## one adsorbed Mn atom on an Nb(110) substrate
r2SCAN+rVV10 results
shortest adatom–Nb bond length at the saddle point of the hop with the lowest activation energy: 2.65 Å
height above the topmost atom of the clean surface at the saddle point of the lowest-barrier hop: 2.12 Å
Bader charge at the saddle point of the lowest-barrier hop: 0.00 e
magnitude of the adatom's Hirshfeld spin moment at the transition state of the lowest-barrier hop: 4.48 μ_B